Computed values

When BaSrPt in C2/m is calculated with r²SCAN+rVV10, the layer thickness between outermost atomic planes is 3.33 Å, the interlayer d-spacing of the bulk is 7.26 Å and the nearest atom-pair distance across the interlayer gap is 4.63 Å. We ran r²SCAN+rVV10 on Sr$_3$ZnGa in Cmcm and found that its layer thickness between outermost atomic planes is 7.45 Å, its interlayer d-spacing of the bulk is 10.96 Å and its nearest atom-pair distance across the interlayer gap is 4.43 Å. When SnTe2Se in Cmcm is calculated with r²SCAN+rVV10, the layer thickness between outermost atomic planes is 11.12 Å, the interlayer d-spacing of the bulk is 14.06 Å and the nearest atom-pair distance across the interlayer gap is 3.78 Å. We ran r²SCAN+rVV10 on Ca$_2$FeRuB$_2$ in P$\bar{4}$m2 and found that its layer thickness between outermost atomic planes is 4.96 Å, its monolayer strain on release from the crystal is -2.7 %, its interlayer d-spacing of the bulk is 8.16 Å and its nearest atom-pair distance across the interlayer gap is 4.19 Å. We ran r²SCAN+rVV10 on MoTe$_2$ in R3m and found that its layer thickness between outermost atomic planes is 3.59 Å, its monolayer strain on release from the crystal is -0.2 %, its interlayer d-spacing of the bulk is 7.11 Å and its nearest atom-pair distance across the interlayer gap is 4.08 Å. When TaS$_2$ in R3m (layer: kind 2 of 2) is calculated with r²SCAN+rVV10, the layer thickness between outermost atomic planes is 3.11 Å, the monolayer strain on release from the crystal is -0.4 %, the interlayer d-spacing of the bulk is 6.00 Å and the nearest atom-pair distance across the interlayer gap is 3.49 Å. When SiH in P-3m1 is calculated with r²SCAN+rVV10, the layer thickness between outermost atomic planes is 3.71 Å, the monolayer strain on release from the crystal is -0.2 %, the interlayer d-spacing of the bulk is 4.99 Å and the nearest atom-pair distance across the interlayer gap is 2.58 Å. When C$_{12}$H$_{12}$CdCl$_2$N$_2$O$_2$ in P$\bar{1}$ is calculated with r²SCAN+rVV10, the layer thickness between outermost atomic planes is 9.48 Å, the interlayer d-spacing of the bulk is 7.81 Å and the nearest atom-pair distance across the interlayer gap is 2.06 Å. When Ag$_2$Te in P42$_1$2 is calculated with r²SCAN+rVV10, the layer thickness between outermost atomic planes is 3.63 Å, the monolayer strain on release from the crystal is -1.8 %, the interlayer d-spacing of the bulk is 4.76 Å and the nearest atom-pair distance across the interlayer gap is 3.63 Å. We ran r²SCAN+rVV10 on Sb$_2$Se$_2$S in R3m and found that its layer thickness between outermost atomic planes is 6.77 Å, its monolayer strain on release from the crystal is -0.3 %, its interlayer d-spacing of the bulk is 9.54 Å and its nearest atom-pair distance across the interlayer gap is 3.62 Å. We ran r²SCAN+rVV10 on C5H4N2O4Zn in P21/c and found that its layer thickness between outermost atomic planes is 7.38 Å, its interlayer d-spacing of the bulk is 8.35 Å and its nearest atom-pair distance across the interlayer gap is 1.76 Å. When CoF$_3$ in C2/m is calculated with r²SCAN+U+rVV10, the layer thickness between outermost atomic planes is 2.08 Å, the interlayer d-spacing of the bulk is 4.37 Å and the nearest atom-pair distance across the interlayer gap is 2.80 Å.